DFT-PBEsol run on Sr2CuCrO3S (space group Pmmn), parallel magnetic moments finished: volume = 14 Å^3/atom
MACE-MPA-0 (machine-learned potential) run on strontium bismuth oxide Sr3BiO6 (space group R-3), ε_[0001] = -0.5%, uniaxial finished: volume = 17 Å^3/atom